α-cristobalite SiO$_2$(101) with a single-silanol surface concentration of 4.9 × 10¹⁴ cm⁻², reaction O-Al(iBu)2* + NH3 → O-Al(iBu)(NH2)* + isobutane (co-reactant's ligand exchange; following O-H* + Al(iBu)3 → O-Al(iBu)2* + isobutane; the grafted Al is bonded to one O and one OH of the surface), periodic cell with a 1.63 nm² cross section by r2SCAN+rVV10 (remark: not checked against measurements; includes a rearrangement of the surface) → initial-state adsorption energy ΔE$_{ads}$ (negative if energetically favourable) -1.17 eV